First-principles data

cubic LaMg(110)/rhombohedral BaTiO3(11-20) interface
functional: r2SCAN+rVV10
shortest distance across: 2.12 Å
interface dipole: -0.21 eV

tetragonal MoO2(101)/antifluorite Na2Te(110) interface
functional: r2SCAN+rVV10
shortest distance across: 2.28 Å
interface dipole: 0.34 eV

hexagonal C(0001)/β-BaO2H2(001) interface
functional: r2SCAN+rVV10
shortest distance across: 3.00 Å
interface dipole: -0.08 eV

P63/mmc Cr2AlC(0001) on I41/amd TiO2(101)
functional: r2SCAN+rVV10
shortest distance across: 1.84 Å
interface dipole: -0.50 eV

bcc Cr(111)/tetragonal Ba4As2O(001) interface
functional: r2SCAN+rVV10
shortest distance across: 2.65 Å
interface dipole: 1.72 eV

tetragonal PdHg(101)/columbite-type MgNb2O6(110) interface
functional: r2SCAN+rVV10
shortest distance across: 2.17 Å
interface dipole: -0.17 eV

orthorhombic AuSn4(010)/rutile-type CoF2(110) interface
functional: r2SCAN+rVV10
shortest distance across: 2.55 Å
interface dipole: -0.75 eV

tetragonal Nb3Si2(110)/orthorhombic Al4CO4(110) interface
functional: r2SCAN+rVV10
shortest distance across: 1.72 Å
interface dipole: 0.17 eV